Simulation summary

| Crystal | System | Method | Remark | Average distance between the defect O atom and 4 neighboring Si atoms [Å] |
|---|---|---|---|---|
| 4H-SiC | O interstitial, 4H phase, -2 charge state, C_3v configuration | RPBE at r2SCAN's lattice | further local modes may be missing | 1.797 |